{"formula": "Sc₂CrB₆", "sg": "Pbam", "case": "(010) surface plane, half a plane of B termination above half a plane of B and B", "xc": "DFT-r2SCAN", "perpendicular relaxation of the outermost boron atoms away from the slab's central plane [Å]": -0.27}
{"formula": "BaLa2PdO5", "sg": "P4/mbm", "case": "(100) surface, ending in La over 2 O", "xc": "DFT-r2SCAN", "tensile surface stress τ averaged over in-plane directions [N/m]": 0.2}
{"formula": "chalcopyrite TlCuS₂", "sg": "I4̄2d", "case": "(101) surface plane, half a plane of S termination above Tl", "xc": "DFT-r2SCAN", "electron work function [eV]": 4.44}
{"formula": "tetragonal rubidium hexaiodotellurate", "case": "(100) surface plane, I termination above I and Rb₂TeI₂, from the bulk band edges", "xc": "DFT-HSE06", "conduction band minimum below the vacuum level [eV]": 4.41}
{"formula": "HfAu4In", "sg": "C2/m", "case": "(001) surface, ending in half a plane of In over Au", "xc": "DFT-r2SCAN", "tensile surface stress τ averaged over in-plane directions [N/m]": 1.2}
{"formula": "ErIrSn", "sg": "P6̄2m", "case": "(112̄1) surface plane, IrSn termination above Er", "xc": "DFT-r2SCAN", "electron work function [eV]": 4.23}
{"formula": "α-alumina", "case": "phosphorus atom occupying an oxygen lattice site (P_{O})", "xc": "r2SCAN with HSE06 band edges", "remark": "further charges may be stable", "number of unpaired spins in charge state +3": 0.00, "number of unpaired spins in charge state +1": 0.00, "number of unpaired spins in charge state 0": 1, "number of unpaired spins in charge state -1": 0.00}
{"formula": "Rh₆Sn₄B", "sg": "P6₃/mmc", "case": "(101̄0) surface plane, Rh₂Sn₃ termination above 4 Rh", "xc": "DFT-r2SCAN", "tensile surface stress τ averaged over in-plane directions [N/m]": 0.8}
{"formula": "Bi₄SnS₇", "sg": "P3̄m1", "case": "sulfur vacancy (V_{S}), 2d position, fractional coordinates 1/3, 2/3, 0.92", "xc": "r2SCAN+rVV10 with HSE06 band edges", "remark": "further charges may be stable", "(2+/1+) double donor level above the valence band [eV]": 1.07, "(2+/1+) double donor level below the conduction band [eV]": 0.00, "(1+/0) donor level above the valence band [eV]": 1.07, "(1+/0) donor level below the conduction band [eV]": 0.00}
{"formula": "BaMg3TiN4", "sg": "Cm", "case": "Mg on Ti's site", "xc": "r2SCAN with HSE06 band edges", "remark": "further charges may be stable", "zero-phonon transition energy for electron capture by the q = -1 defect [eV]": 2.28, "Franck-Condon shift d_FC for capture of an electron by a center of charge -1 [eV]": 0.41, "average phonon energy for electron capture in charge state -1 [meV]": 53, "lower-bound estimate of the Huang–Rhys parameter S for electron trapping in charge state -1": 7.7, "classical barrier height E_b for radiationless electron capture at defect charge -1 [eV]": 2.12, "free-to-bound emission peak (radiative electron capture, initial q = -1) [eV]": 1.86}
{"formula": "Al₄GeO₈", "sg": "C2/m", "case": "(201̄) surface plane, O termination above Al, from the bulk band edges", "xc": "DFT-r2SCAN", "conduction band minimum below the vacuum level [eV]": 4.56}
{"formula": "Hg₂ZnTe₃", "sg": "Cc", "case": "tellurium on the mercury site (Te_{Hg}), 4a site at (0, 0.08, 0)", "xc": "DFT-HSE06", "(2+/1+) double donor level above the valence band [eV]": 0.10, "(2+/1+) double donor level below the conduction band [eV]": 0.56, "(1+/0) donor level above the valence band [eV]": 0.27, "(1+/0) donor level below the conduction band [eV]": 0.39}
{"formula": "NiS₆F₂", "sg": "C2/m", "xc": "r2SCAN+rVV10", "formation energy relative to the convex hull [meV/atom]": 212, "cohesive energy [eV atom⁻¹]": 3.34, "calculated density [g/cm³]": 3.09}
{"formula": "Y₃Mg₃RhPtCu", "sg": "P6̄", "case": "(101̄0) surface plane, half a plane of Mg termination above YMgCu, Mg and Rh", "xc": "DFT-r2SCAN", "electron work function [eV]": 3.34}
{"formula": "BaAl₂Ge₂O₈ feldspar", "case": "hydrogen interstitial defect (Hᵢ)", "xc": "r2SCAN with HSE06 band edges", "(1+/1-) transition level above the valence band [eV]": 4.26, "(1+/1-) transition level below the conduction band [eV]": 1.67}
{"formula": "cubic aluminum antimonide", "case": "aluminum on the antimony site (Al_{Sb})", "xc": "DFT-HSE06", "remark": "further charges may be stable", "(0/1-) acceptor level above the valence band [eV]": 0.51, "(0/1-) acceptor level below the conduction band [eV]": 1.25, "(1-/2-) double acceptor level above the valence band [eV]": 0.99, "(1-/2-) double acceptor level below the conduction band [eV]": 0.77}
{"formula": "NbWMo2B4", "sg": "Amm2", "case": "(102) surface, ending in Mo over 2 B and Nb and, on the other side, ending in W over 2 B", "xc": "DFT-r2SCAN", "average surface energy of the two slab faces [J/m2]": 3.34, "isotropic part of the mean tensile surface stress [N/m]": 2.9}
{"formula": "monoclinic HfO2", "sg": "P21/c", "case": "S on O's site next to interstitial Li", "xc": "DFT-HSE06", "remark": "S_O–Li_i(+7) may not be converged; the host may rearrange around S_O–Li_i(+7); the host may rearrange around S_O(+6); S_O(+6) may not be converged; a level of S_O–Li_i may be missing", "E_bind ((S_{O}–Liᵢ) (q = +7) formed from S_{O} (q = +6) + Liᵢ (q = +1), energy cost of separating the pair) [eV]": -1.19}
{"formula": "MoN2", "sg": "P63/mmc", "case": "S on N's site", "xc": "r2SCAN with HSE06 band edges", "(1+/0) donor level above the valence band [eV]": 1.52, "(1+/0) donor level below the conduction band [eV]": 0.05}
{"formula": "zinc-blende gallium arsenide", "case": "boron-oxygen pair (B_{Ga}–O_{As})", "xc": "DFT-HSE06", "remark": "the host may rearrange around O_As(-1)", "E_bind ((B_{Ga}–O_{As}) (q = -1) formed from B_{Ga} (q = 0) + O_{As} (q = -1), energy cost of separating the pair) [eV]": 0.72}
{"formula": "Cu₂GaAlO₄", "sg": "P3̄m1", "case": "oxygen vacancy (V_{O}), 2d site at (1/3, 2/3, 0.09), at the chemical potential limit minimizing the defect formation energy", "xc": "r2SCAN with HSE06 band edges", "remark": "further charges may be stable", "midgap formation energy [eV]": 3.29}
{"formula": "Mg₂CdZn₂Te₅", "sg": "I4̄m2", "case": "hydrogen interstitial defect (Hᵢ), growth conditions most conducive to defect formation", "xc": "r2SCAN+rVV10 with HSE06 band edges", "midgap formation energy [eV]": 1.89}
{"formula": "α-lanthanum sulfide", "case": "(100) surface plane, S termination above S and LaS", "xc": "r2SCAN+rVV10", "perpendicular relaxation of the outermost sulfur atoms away from the slab's central plane [Å]": -0.26}
{"formula": "ZnAu₂F₈", "sg": "P2₁/c", "case": "lithium atom occupying a zinc lattice site (Li_{Zn}), growth conditions most conducive to defect formation", "xc": "r2SCAN with HSE06 band edges", "remark": "further charges may be stable", "defect formation energy at the valence band maximum (q = 0) [eV]": 0.88, "defect formation energy at the valence band maximum (q = -1) [eV]": 2.37}
{"formula": "L12 FeNi3", "sg": "Pm-3m", "case": "dilute Ir solute", "xc": "DFT-r2SCAN", "remark": "it replaces Ni", "E_sol at the solubility limit [eV]": 0.07, "ΔV on adding the solute [Å³ per solute atom]": 5.3, "solute magnetic moment [μB]": 0.6}
{"formula": "low quartz (silica)", "case": "carbon-sodium pair (C_{Si}–Naᵢ)", "xc": "DFT-r2SCAN", "remark": "C_Si–Na_i can rearrange into a lower defect", "(2+/1+) double donor level above the valence band [eV]": -0.63, "(1+/0) donor level above the valence band [eV]": 4.71}
{"formula": "Sr₂CrN₃", "sg": "P1̄", "case": "(110) surface plane, Sr termination above 2 N", "xc": "DFT-r2SCAN", "remark": "The ionisation energy lies outside the usual range, so it may be wrong", "surface energy [J/m2]": 0.88}
{"formula": "BaBi₂S₄", "sg": "Cmcm", "case": "(001) surface plane, BaS termination above S and, on the other side, S termination above Bi", "xc": "r2SCAN+rVV10", "average surface energy of the two slab faces [J/m2]": 0.49, "isotropic part of the mean tensile surface stress [N/m]": -0.4}
{"formula": "Sr6YFe(BO3)6", "sg": "R-3", "xc": "r2SCAN+U", "formation energy relative to the convex hull [meV/atom]": 0.0, "calculated density [g/cm³]": 4.31}
{"formula": "tricalcium phosphate", "sg": "R3̄m", "case": "calcium vacancy (V_{Ca}), on the 6c site with fractional coordinates (0, 0, 0.2)", "xc": "r2SCAN with HSE06 band edges", "remark": "further charges may be stable", "number of unpaired spins in charge state -1": 1, "number of unpaired spins in charge state -2": 0.00}
{"formula": "scandium iodide", "sg": "R3̄", "case": "scandium vacancy (V_{Sc})", "xc": "r2SCAN+rVV10 with HSE06 band edges", "number of unpaired spins in charge state -2": 1, "number of unpaired spins in charge state -3": 0.00}
{"formula": "AuP10", "sg": "P-1", "case": "(-111) surface, ending in Au2P over 2 P, from the bulk band edges", "xc": "r2SCAN+rVV10", "conduction band minimum below the vacuum level [eV]": 3.86}